Mg3La2Pd2 (space group C2/m), (100) surface, 4.8 Å film
functional: r2SCAN
surface formation energy: 1.0 J m⁻²

Ge$_2$LaPt$_2$Sc (space group #164), (10-10)-oriented surface, film thickness 3.8 Å
functional: r2SCAN
remark: doubtful: it includes the strain energy of another functional's geometry
surface formation energy: 1.7 J m⁻²

GeS$_2$Sc$_3$ (space group #164), (11-20)-oriented surface, film thickness 7.4 Å
functional: r²SCAN+SOC
remark: doubtful: it includes the strain energy of another functional's geometry
surface formation energy: 1.3 J m⁻²

Al$_3$CoLa$_3$Sn$_2$ (space group #189), (10-10)-oriented surface, film thickness 6.4 Å
functional: r2SCAN
surface formation energy: 0.9 J m⁻²

NaBeP (space group P4/nmm), (100) surface, 13.1 Å film
functional: PBEsol+D3(BJ)
surface formation energy: 1.0 J m⁻²

FeCo3 (space group R-3m), (11-20) surface, 3.7 Å film
functional: PBEsol+SOC
surface formation energy: 2.8 J m⁻²

Mn$_2$S$_4$V (space group #12), (0 0 1)-oriented surface, film thickness 15.6 Å
functional: r2SCAN
remark: doubtful
surface formation energy: 1.2 J m⁻²

Sc5Se4S (space group I4/m), (100) surface, 8.5 Å film
functional: PBEsol
surface formation energy: 0.8 J m⁻²

As$_2$BaSe$_6$Te$_2$ (space group #2), (1 1 0)-oriented surface, film thickness 8.6 Å
functional: r2SCAN
surface formation energy: 0.1 J m⁻²

FeGeHf (space group #129), (1 0 0)-oriented surface, film thickness 9.6 Å
functional: LDA
remark: doubtful: it includes the strain energy of another functional's geometry
surface formation energy: 2.7 J m⁻²

Co$_3$Cu$_2$Ni (space group #187), (11-20)-oriented surface, film thickness 6.2 Å
functional: HISS
remark: doubtful: it includes the strain energy of another functional's geometry
surface formation energy: 1.0 J m⁻²

CsCuS (space group #63), (1 0 0)-oriented surface, film thickness 5.3 Å
functional: r2SCAN
surface formation energy: 0.2 J m⁻²